When AlBN2 (P-3m1) (at 1 GPa) is calculated with PBE+D3(BJ), the change in volume is -3.620 %.
When CeIr5 (P6/mmm) (at 5 GPa) is calculated with DFT (r2SCAN), the change in volume is -1.857 %.
When MnMg7As4 (P-42m) (pressurized to 1 GPa) is calculated with DFT (PBE), the change in volume is -2.477 %.
We ran DFT (PBE) on AlInSe3 (R-3c) (pressurized to 8 GPa) and found that its change in volume is -10.62 %.
When In4GaSb5 (R3m) (at 6 GPa) is calculated with DFT (PBE), the change in volume is -11.23 %.
When K2Br3 (R-3c) (pressurized to 4 GPa) is calculated with DFT (PBEsol), the change in volume is -20.27 %.
When ordered ZnSe0.5Te0.5 (P3m1) (pressurized to 4 GPa) is calculated with DFT (PBEsol), the change in volume is -6.017 %.
We ran rev-vdW-DF2 on ReMoSe4 (P-6m2) (pressurized to 6 GPa) and found that its change in volume is -9.242 %.